{"compound": "rhombohedral Tb₂TeS", "space_group": "R3m", "method": "r2SCAN", "atomic volume [Å³/atom]": 25.1}
{"compound": "hexagonal zirconium aluminum carbide Zr₃Al₃C₅", "space_group": "P6₃/mmc", "method": "r2SCAN", "ratio of the DOS at E_F to the average DOS on the fuller side": 0.491, "average density of states on the fuller side [per eV per atom]": 0.17}
{"compound": "rhombohedral Mn₃Pd₅Sn₂ intermetallic", "space_group": "R3̄m", "system": "(011̄5) face", "method": "r2SCAN", "E_surf [J/m2]": 1.37}
{"compound": "tetragonal calcium cadmium telluride CaCdTe₂", "space_group": "I4̄2d", "method": "r²SCAN+rVV10", "atomic volume [Å³/atom]": 39.0}
{"compound": "hexagonal ZrNiGa intermetallic", "space_group": "P6̄2c", "system": "(112̄3) face, spin-paired calculation", "method": "r2SCAN", "E_surf [J/m2]": 2.02}
{"compound": "antiperovskite Y₃TlC", "space_group": "Pm3̄m", "method": "r2SCAN", "atomic volume [Å³/atom]": 23.7}
{"compound": "cubic gadolinium yttrium oxide Gd₃YO₆", "space_group": "Ia3̄", "method": "HSE06", "atomic volume [Å³/atom]": 15.5}
{"compound": "monoclinic KNa₃Al₄Si₄O₁₆", "space_group": "P2₁", "method": "HSE06", "theoretical energy band gap [eV]": 6.55}
{"compound": "rhombohedral barium rhodium silicide BaRh₁₂Si₆", "space_group": "R3̄m", "method": "r2SCAN", "E_form [eV/atom]": -0.77}
{"compound": "Mn2FeAl", "space_group": "Imm2", "system": "(110) surface", "method": "r2SCAN", "work function φ [eV]": 4.16}
{"compound": "orthorhombic bismuth tin selenide Bi₂Sn₃Se₆", "space_group": "Pnma", "method": "optB86b-vdW", "atomic volume [Å³/atom]": 28.4}
{"compound": "monoclinic niobium diarsenide (NbAs₂)", "space_group": "C2/m", "method": "r2SCAN", "density ρ [g/cm3]": 7.38, "decomposition energy (negative if stable) [meV atom⁻¹]": -79, "crystal binding energy relative to isolated atoms [eV/atom]": 4.65, "N(E_F) [per eV per atom]": 0.07, "measured": "density 7.41 g/cm³ (monoclinic)"}